elementary step Al(C₂H₅)₃Cl* + CoCl* → Al(C₂H₅)₂Cl* + Co(C₂H₅)Cl* on Al/Co-terminated CoAl(110) / r2SCAN+rVV10//rev-vdW-DF2 (remark: the same calculation in rev-vdW-DF2 missed its lab check; the energy of spin polarization is rev-vdW-DF2's; the program warned about an electronic state; may be too high, as its change with spin is borrowed; the path may rise further; the barrier may be far too high, as the path may not begin at the reactant's lowest pose; only an estimate, as no saddle converged; the slab's lower magnetic state isn't used; further bonds break past the saddle) / barrier height from the separately adsorbed reactants 1.58 eV
SiO₂(101) surface (α-cristobalite) bearing 4.9 OH/nm² as single silanols, reaction O-AlMe(OiPr)* + H2O + H2O → O-Al(OH)(OiPr)* + CH4 + H2O (co-reactant's ligand exchange; following O-H* + AlMe2(OiPr) → O-AlMe(OiPr)* + CH4; the grafted Al is bonded to one O and one OH of the surface), 1.63 nm² cell / RPBE//r2SCAN+rVV10 (remark: not checked against measurements) / co-adsorption energy of both molecules before reaction, negative if bound -0.98 eV / E_rxn (separated products vs. separated reactants) -1.39 eV / energy of the separated products relative to the separated reactants, at the best site found -1.38 eV / pre-desorption reaction energy, from separated reactants to adsorbed products -1.56 eV / desorption energy E_des of both volatile products 0.17 eV
amorphous In-Ga-Zn oxide (In:Ga:Zn = 2:1:3), Zn atom (neighbours O at 1.86, 1.86 and 1.98 Å; nearest metal Zn at 3.01 Å; 2.18 Å from the defect) at an O vacancy (charge +1; the missing O was bonded to 2 In, 1 Ga and 1 Zn; nearest metals In at 1.9 Å, Zn at 2.2 Å, Ga at 2.3 Å, In at 2.8 Å and Zn at 3.7 Å) / HSE06 on r2SCAN geometries (remark: a learned potential made the glass; this form is never the stable one in HSE06) / local s spin magnetization inside the PAW sphere 0.002 electrons / p-orbital spin population in the atom's PAW sphere 0.012 electrons / local d spin magnetization in the PAW sphere 0.012 electrons
a-InGaZnO₄ obtained at a quenching rate of 270 K ps⁻¹, O atom (bonded to 3 In and 1 Ga at 1.86 to 2.45 Å), defect-free, quenched sample 1 / HSE06 on r2SCAN geometries (remark: such values missed their lab check; a learned potential made the glass) / oxygen-17 quadrupolar coupling C_Q 3.43 MHz
wurtzite AlN in P6₃mc, No. 186, phosphorus-on-nitrogen substitution, charge +3, spin 1/2, about C1 symmetry, nucleus: P with 1 N at 1.78 Å and 4 Al at 2.22 to 2.51 Å, part of the defect and with the most spin / HSE06 (remark: a lower, rearranged state exists; the isotropic part lacks core polarization) / eigenvalue of A(³¹P) closest to zero -147 MHz / intermediate-magnitude principal value of the ³¹P hyperfine tensor -154 MHz / strongest principal phosphorus-31 hyperfine coupling 492 MHz
a-InGaZnO (In:Ga:Zn = 5:1:6), 12 non-hydroxyl O atoms (those within 4 Å of the defect) at interstitial H (charge -1; as a hydroxyl; nearest metals Zn at 2.3 Å, In at 2.6 Å, In at 2.8 Å, Zn at 2.9 Å and In at 2.9 Å) / r2SCAN (remark: not checked against measurements; a learned potential made the glass; it may ionize in a larger cell; metals trap two of the electrons, and in HSE06 such forms are almost never as stable as charge +1; without the cell's charged background, about 0.2 eV higher per unit of positive charge) / mean initial-state ΔEB(O 1s) relative to the same atoms with no defect -0.07 eV
gas-phase dissociative electron attachment e⁻ + GeH3(SiMe3) → GeH3⁻ + SiMe3 / ωB97M-V//ωB97X-D3(BJ) (remark: not checked against measurements) / thermochemical threshold at 0 K 1.64 eV
polar orthorhombic (Pca21) Hf0.5Zr0.5O2 with Sn on 6.25% of the cation sites, stress-free, one quasi-random Hf15Zr15Sn2O64 cell, single domain, axis 1 the long one and 3 along the polarization as counted from fluorite / PBEsol (remark: not checked against measurements) / piezoelectric tensor element e33 -1.68 C m⁻² / piezoelectric tensor element e31 -2.04 C m⁻² / piezoelectric tensor element e32 -1.71 C m⁻² / piezoelectric tensor element e15 -0.32 C m⁻² / piezoelectric tensor element e24 0.63 C m⁻²
bare Ru(0001), bis(2,4-dimethylpentadienyl)ruthenium adsorbed on a full inhibitor layer of (dimethylamino)trimethylsilane (bound by SiMe3(NMe2) → SiC5H14N* + ½ H2; 1.9 per nm²), 1.57 nm² cell / transition-state theory on optB88-vdW//r2SCAN+rVV10 (remark: not checked against measurements; with estimated vibrations) / base-10 logarithm of the rate constant for desorption of the intact molecule in s⁻¹ at 150 °C 12.8
the reaction Ti(HCl)NCl3* → TiNCl3* + HCl* on N/Ti-terminated TiN(100) / RPBE//rev-vdW-DF2 (remark: freeing the products takes more than this barrier; only an estimate, as no saddle converged; a reactant or product has no intact minimum) / activation barrier relative to the adsorbed reactant 0.00 eV
electron-attachment-induced cleavage of vapor-phase IrH₂F into neutral IrH₂ and the atomic fluorine anion / PBE0-D3(BJ)//ωB97X-D3(BJ) (remark: not checked against measurements) / thermochemical threshold at 0 K 0.72 eV
In-substituted SiGe (F-43m, 3.12% In occupancy on the Si site, 7.3×10²⁰ cm⁻³), ordered alloy, periodic array of neutral dopants, at the undoped r2SCAN lattice, no spin-orbit coupling / r2SCAN (remark: not checked against measurements) / distance of EF below the VB edge 0.272 eV / conduction band minimum relative to the Fermi level 0.932 eV
MoF(ads) → Mo(ads) + F(ads) on C-covered Mo(110) (8.9 C atoms/nm²), 1.12 nm² cell / optB88-vdW//rev-vdW-DF2 (remark: the same calculation in rev-vdW-DF2 missed its lab check on clean surfaces' barriers; the layer has a lower arrangement that the search missed; the barrier may be too high, as the path starts above the reactants' lowest state; the surface itself rearranges; the layer rearranges into a higher form than its reference, and a lower one may exist; may include a further rebuilding of the surface; the barrier may be too low, as DFT didn't follow the whole path) / transition-state energy relative to that on the clean surface, both referenced to the gas phase -0.83 eV
splitting of adsorbed SiI₃CH₃ into adsorbed SiI₂CH₃ and one iodine adatom on the silicon-terminated (210) face of TiSi (axis lengths b < c < a) / RPBE//rev-vdW-DF2 (remark: an adsorbate has partly split; the saddle is mainly another motion than the bond's breaking; the top lies below the separated reactants or products) / activation barrier relative to the adsorbed reactant -0.03 eV
CeO₂ in Fm-3m, No. 225, fluorite-type structure, in tension along [110], other stresses relaxed / r2SCAN (remark: this method missed its lab check; in r2SCAN an instability sets in before the peak) / tensile σ_ideal (first true-stress peak) 19.0 GPa / ideal strength to Young's modulus ratio 0.110
one CO molecule on free-standing graphene with a six-atom hole (one ring) whose 6 rim atoms are replaced by O / transition-state theory on rev-vdW-DF2 on r2SCAN+rVV10 geometries (remark: not checked against measurements; rough, by a factor of ten or more; no tunnelling) / per-pore rate of crossing the membrane barrier as log₁₀(r/s⁻¹), from the free gas at 25 °C and 1 bar 2.7 / per-pore rate of crossing the membrane barrier as log₁₀(r/s⁻¹), from the free gas at 400 °C and 1 bar 4.3
the gas-phase protolysis Ga(C2H5)3 + CH3OH → Ga(C2H5)2(CH3O) + C2H6 / ωB97X-D3(BJ) / Ga–O internuclear separation for the new bond in the first-listed product 1.80 angstrom / Mayer's bond order for the new gallium-oxygen bond in the first-listed product 1.03 / Hirshfeld partial charge on the Ga atom of the first product 0.55 e / length of the new hydrogen–carbon bond in the second reaction product 1.10 angstrom / Mayer bond index for the H-C bond formed in the second product 0.98
a-InGaZnO (In:Ga:Zn = 1:1:2), O atom (bonded to 3 In; 3.34 Å from the defect) at an O vacancy (charge 0; the missing O was bonded to 1 In, 1 Ga and 2 Zn; nearest metals Zn at 1.6 Å, Zn at 1.7 Å, In at 2.1 Å, Ga at 2.9 Å and Ga at 3.7 Å) / r2SCAN (remark: not checked against measurements; a learned potential made the glass; includes a lasting rearrangement of the glass; with the core hole its sign may differ) / initial-state O 1s core-level binding energy shift relative to the O average in the defect-free film -0.21 eV / initial-state O 1s core-level shift (CLS) from the same atom's binding energy in the pristine structure 0.07 eV
bare NiAl(110) following sulfur adsorption, 13.0 × 10¹⁴ cm⁻² S added, reaction 1/2 S2(g) → S(surface), 0.92 nm² cell / rev-vdW-DF2//r2SCAN+rVV10 (remark: r2SCAN+rVV10 missed its lab check; a rebuilt layer, which a real surface needn't reach) / mean energy of reaction for building up this coverage from zero -1.89 eV / coverage-averaged reaction energy, 8.7 nm⁻² → this coverage -1.45 eV
amorphous In₂O₃, O atom (bonded to 3 In; 3.98 Å from the defect) at interstitial H (charge -1; as a hydroxyl; nearest metals In at 2.7 Å, In at 2.8 Å, In at 2.9 Å, In at 3.0 Å and In at 3.1 Å) / r2SCAN (remark: such values missed their lab check; a learned potential made the glass; it may ionize in a larger cell; metals trap two of the electrons, and in HSE06 such forms are almost never as stable as charge +1) / oxygen-17 quadrupolar coupling C_Q 5.45 MHz / η (EFG) 0.29
a-Al₂O₃ with a surface OH coverage of 7.2 per nm², reaction Mo(CO)6 → Mo(CO)5* + CO at a full inhibitor layer of HCOOH (bound by HCOOH + OH* → CHO2* + H2O; 4.5 per nm²), less one molecule per cell,, 1.11 nm² cell, gas at 10 Pa / transition-state theory on rev-vdW-DF2//r2SCAN+rVV10 (remark: not checked against measurements; one patch of a glass that a learned potential made; the slab has a lower form; with estimated vibrations) / log10 of the site-normalized net reaction rate in s⁻¹ at 150 °C, with competing channels neglected -12.8 / log10 of the site-normalized net reaction rate in s⁻¹ at 250 °C, with competing channels neglected -10.3 / log10 of the site-normalized net reaction rate in s⁻¹ at 350 °C, with competing channels neglected -8.6
amorphous Ta₂O₅ with one added K atom, charge +1, Fermi level at mid-gap, mean over cells' lowest sites / r2SCAN+rVV10 on r2SCAN geometries (remark: not checked against measurements; a learned potential made the glass) / E_sol (ref. bulk K) -3.60 eV / solution energy relative to a free potassium atom -4.52 eV
AlMe3 adsorbed on bare Pt(111), coverage 0.94 per nm², intact / r2SCAN+rVV10 (remark: at best metastable, as a reacted form is lower in r2SCAN+rVV10) / net Bader charge of the adsorbate 0.45 e / Δφ upon adsorption -1.86 eV
the reaction NH3* + F* → NH2* + HF* on Si-terminated NbSi2(10-12) / r2SCAN+rVV10//rev-vdW-DF2 (remark: the same calculation in rev-vdW-DF2 missed its lab check) / barrier height from the separately adsorbed reactants 1.24 eV